formula & space group & system & method & result \\
\hline
Nb2CN & P4/mmm & (110) surface, 4.4 Å film & PBE & density of states within about 0.2 eV of the Fermi level 0.604 states/eV per atom \\
ScInGa2O6 & P-3m1 & (10-10) surface, 5.7 Å film & SevenNet-0 (machine-learned potential) & surface energy 0.73 J/m2 \\